Relaxed structures from a DFT study of a vacancy of Ge next to interstitial O in SiGe (F-43m); an ordered alloy

They can include metastable forms, forms that only their symmetry keeps from distorting, and reference structures, such as a clean host or a free molecule. Many lattices were held, and may come from another functional. Learned potentials proposed many of the starting structures, and made any amorphous part.

A supercell with the defect (31 Ge, 1 O and 32 Si atoms), relaxed in r2SCAN:
64
Lattice="-0.0001 0 -11.0936 11.0935 0 0.0001 0 -11.0935 0" pbc="T T T"
Ge 2.801 -8.324 -11.088
Ge 5.543 -5.549 -11.092
Ge 8.276 -2.764 -11.063
Ge -0.001 -0.002 -11.088
Si 9.552 -6.691 -9.949
Si 1.468 -4.294 -9.835
Si 1.364 -9.667 -9.72
Si 6.944 -9.715 -9.699
Si 4.19 -6.951 -9.69
Si 6.874 -4.125 -9.677
Si 4.152 -1.362 -9.691
Si 9.713 -1.404 -9.708
Ge 11.035 -8.155 -8.485
Ge 0.032 -2.874 -8.423
Ge 2.742 -11.069 -8.326
Ge 5.567 -8.335 -8.305
Ge 2.802 -5.553 -8.316
Ge 8.277 -5.509 -8.312
Ge 5.511 -2.742 -8.285
Ge 8.341 -0.003 -8.317
Si 9.723 -9.644 -6.996
Si 1.364 -6.92 -6.973
Si 9.722 -4.163 -6.951
Si 1.387 -1.415 -6.963
Si 4.154 -9.707 -6.933
Si 6.944 -6.942 -6.925
Si 4.15 -4.15 -6.905
Si 6.947 -1.377 -6.92
Ge 2.742 -8.314 -5.57
Ge 8.34 -8.325 -5.544
Ge -0.001 -5.552 -5.545
Ge 5.552 -5.548 -5.543
Ge 2.739 -2.781 -5.522
Ge 8.348 -2.773 -5.548
Ge 5.54 -0.001 -5.546
Ge 11.08 -0.01 -5.538
Si 6.947 -9.72 -4.169
Si 4.152 -6.949 -4.185
Si 6.946 -4.153 -4.176
Si 4.149 -1.385 -4.161
Si 1.387 -9.677 -4.131
Si 9.714 -6.933 -4.143
Si 1.373 -4.188 -4.12
Si 9.732 -1.461 -4.085
Ge 8.348 -11.092 -2.773
Ge 5.511 -8.355 -2.805
Ge 8.277 -5.577 -2.783
Ge 2.811 -5.547 -2.762
Ge 5.575 -2.753 -2.795
Ge 2.74 -0.024 -2.766
Ge 0.032 -8.219 -2.674
Ge 11.075 -2.953 -2.593
Si 4.15 -9.735 -1.397
Si 9.722 -9.689 -1.384
Si 6.875 -6.963 -1.422
Si 4.205 -4.137 -1.411
Si 1.373 -1.425 -1.36
Si 6.945 -1.372 -1.393
Si 1.465 -6.804 -1.251
Si 9.567 -4.383 -1.163
Ge 8.277 -8.327 -0.038
O 9.982 -5.541 -0.005
Ge 2.812 -2.784 -0.002
Ge 5.552 -0.004 0.001

A supercell with the defect (31 Ge, 1 O and 32 Si atoms), relaxed in HSE06:
64
Lattice="-0.0001 0 -11.0936 11.0935 0 0.0001 0 -11.0935 0" pbc="T T T"
Ge 2.803 -8.322 -11.081
Ge 5.542 -5.549 -11.091
Ge 8.275 -2.768 -11.062
Ge -0.001 -0.002 -11.089
Si 9.547 -6.692 -9.949
Si 1.474 -4.322 -9.866
Si 1.362 -9.666 -9.719
Si 6.943 -9.718 -9.699
Si 4.194 -6.954 -9.687
Si 6.869 -4.124 -9.677
Si 4.149 -1.363 -9.691
Si 9.714 -1.406 -9.71
Ge 11.03 -8.154 -8.486
Ge 0.037 -2.887 -8.439
Ge 2.742 -11.07 -8.324
Ge 5.57 -8.338 -8.302
Ge 2.803 -5.56 -8.318
Ge 8.273 -5.508 -8.313
Ge 5.509 -2.743 -8.283
Ge 8.342 -0.006 -8.316
Si 9.722 -9.644 -6.996
Si 1.361 -6.922 -6.974
Si 9.724 -4.164 -6.957
Si 1.384 -1.422 -6.971
Si 4.153 -9.708 -6.932
Si 6.944 -6.942 -6.922
Si 4.143 -4.15 -6.906
Si 6.946 -1.378 -6.921
Ge 2.742 -8.316 -5.57
Ge 8.352 -2.773 -5.551
Ge 8.342 -8.325 -5.541
Ge -0.001 -5.551 -5.545
Ge 5.55 -5.547 -5.543
Ge 2.739 -2.779 -5.522
Ge 5.543 -0.001 -5.546
Ge 11.081 -0.008 -5.538
Si 6.946 -9.72 -4.168
Si 4.149 -6.949 -4.184
Si 6.947 -4.152 -4.178
Si 4.149 -1.384 -4.162
Si 1.384 -9.669 -4.124
Si 9.714 -6.93 -4.141
Si 1.371 -4.185 -4.121
Si 9.734 -1.461 -4.086
Ge 8.352 -11.09 -2.773
Ge 5.509 -8.357 -2.805
Ge 8.275 -5.578 -2.78
Ge 2.815 -5.539 -2.762
Ge 5.58 -2.751 -2.796
Ge 2.74 -0.024 -2.767
Ge 0.036 -8.202 -2.659
Ge 11.072 -2.956 -2.591
Si 4.145 -9.734 -1.396
Si 9.724 -9.684 -1.383
Si 6.869 -6.963 -1.423
Si 4.21 -4.133 -1.414
Si 1.371 -1.425 -1.362
Si 6.947 -1.369 -1.394
Si 1.472 -6.772 -1.224
Si 9.567 -4.39 -1.157
Ge 8.273 -8.327 -0.039
O 9.992 -5.545 -0.001
Ge 2.815 -2.784 -0.009
Ge 5.55 -0.004 0

A supercell with the defect (31 Ge, 1 O and 32 Si atoms), relaxed in PBEsol:
64
Lattice="-0.0001 0 -11.0936 11.0935 0 0.0001 0 -11.0935 0" pbc="T T T"
Ge 2.79 -8.316 -11.091
Ge 5.538 -5.55 -11.091
Ge 8.276 -2.765 -11.064
Ge -0.001 -0.003 -11.087
Si 9.544 -6.699 -9.942
Si 1.449 -4.34 -9.891
Si 1.36 -9.664 -9.718
Si 6.942 -9.719 -9.697
Si 4.185 -6.953 -9.688
Si 6.872 -4.127 -9.679
Si 4.149 -1.364 -9.688
Si 9.715 -1.407 -9.708
Ge 11.022 -8.154 -8.486
Ge 0.044 -2.891 -8.447
Ge 2.74 -11.068 -8.326
Ge 5.567 -8.335 -8.305
Ge 2.791 -5.55 -8.324
Ge 8.274 -5.508 -8.308
Ge 5.51 -2.743 -8.283
Ge 8.341 -0.006 -8.316
Si 9.723 -9.645 -6.995
Si 1.36 -6.923 -6.976
Si 9.732 -4.162 -6.96
Si 1.385 -1.421 -6.972
Si 4.155 -9.707 -6.932
Si 6.943 -6.944 -6.92
Si 4.141 -4.149 -6.908
Si 6.949 -1.379 -6.918
Ge 2.739 -8.315 -5.571
Ge 8.359 -2.771 -5.552
Ge 8.341 -8.326 -5.541
Ge -0.001 -5.554 -5.544
Ge 5.546 -5.547 -5.543
Ge 2.735 -2.78 -5.522
Ge 5.541 -0.001 -5.546
Ge 11.08 -0.011 -5.535
Si 6.949 -9.723 -4.166
Si 4.149 -6.951 -4.183
Si 6.949 -4.15 -4.184
Si 4.148 -1.384 -4.163
Si 1.383 -9.667 -4.123
Si 9.715 -6.933 -4.14
Si 1.376 -4.193 -4.12
Si 9.744 -1.468 -4.079
Ge 8.359 -11.089 -2.774
Ge 5.51 -8.358 -2.805
Ge 8.276 -5.575 -2.784
Ge 2.814 -5.548 -2.754
Ge 5.584 -2.746 -2.801
Ge 2.735 -0.024 -2.768
Ge 0.043 -8.193 -2.655
Ge 11.084 -2.962 -2.585
Si 4.142 -9.732 -1.397
Si 9.731 -9.681 -1.384
Si 6.872 -6.961 -1.421
Si 4.214 -4.13 -1.418
Si 1.376 -1.427 -1.356
Si 6.949 -1.364 -1.395
Si 1.446 -6.746 -1.204
Si 9.572 -4.382 -1.165
Ge 8.273 -8.332 -0.039
O 10.003 -5.547 -0.001
Ge 2.814 -2.792 -0.001
Ge 5.546 -0.005 0

A supercell with the defect (31 Ge, 1 O and 32 Si atoms), relaxed in RPBE:
64
Lattice="-0.0001 0 -11.0936 11.0935 0 0.0001 0 -11.0935 0" pbc="T T T"
Ge 2.79 -8.309 -11.083
Ge 5.538 -5.55 -11.091
O 10.009 -5.55 -11.091
Ge 8.268 -2.76 -11.065
Ge 11.092 -0.004 -11.086
Si 1.459 -4.407 -9.958
Si 9.531 -6.706 -9.934
Si 1.357 -9.664 -9.717
Si 6.94 -9.73 -9.695
Si 4.197 -6.961 -9.68
Si 6.868 -4.126 -9.677
Si 4.14 -1.368 -9.69
Si 9.721 -1.418 -9.708
Ge 11.018 -8.154 -8.487
Ge 0.06 -2.928 -8.484
Ge 2.734 -11.07 -8.324
Ge 5.573 -8.343 -8.296
Ge 2.791 -5.558 -8.331
Ge 8.265 -5.509 -8.301
Ge 5.506 -2.741 -8.282
Ge 8.346 -0.014 -8.316
Si 9.722 -9.646 -6.995
Si 1.357 -6.924 -6.977
Si 9.74 -4.165 -6.97
Si 1.374 -1.435 -6.986
Si 4.15 -9.71 -6.929
Si 6.94 -6.946 -6.909
Si 4.132 -4.148 -6.913
Si 6.949 -1.381 -6.918
Ge 2.734 -8.316 -5.569
Ge 8.369 -2.771 -5.561
Ge 8.346 -8.326 -5.533
Ge 11.092 -5.554 -5.543
Ge 5.535 -5.545 -5.543
Ge 2.728 -2.778 -5.524
Ge 5.541 -0.001 -5.546
Ge 11.081 -0.009 -5.538
Si 6.949 -9.723 -4.165
Si 4.14 -6.95 -4.179
Si 6.952 -4.147 -4.195
Si 4.143 -1.381 -4.165
Si 1.374 -9.653 -4.11
Si 9.722 -6.933 -4.129
Si 1.375 -4.192 -4.117
Si 9.746 -1.466 -4.081
Ge 8.369 -11.079 -2.775
Ge 5.506 -8.358 -2.806
Ge 8.269 -5.575 -2.788
Ge 5.595 -2.735 -2.812
Ge 2.729 -0.022 -2.769
Ge 2.818 -5.538 -2.745
Ge 0.059 -8.156 -2.619
Ge 11.078 -2.961 -2.586
Si 4.132 -9.727 -1.399
Si 9.74 -9.671 -1.381
Si 6.868 -6.963 -1.422
Si 4.232 -4.12 -1.427
Si 1.375 -1.429 -1.356
Si 6.952 -1.353 -1.399
Si 9.563 -4.381 -1.166
Si 1.456 -6.681 -1.137
Ge 8.264 -8.339 -0.039
Ge 2.818 -2.8 -0.01
Ge 5.536 -0.004 -0.002
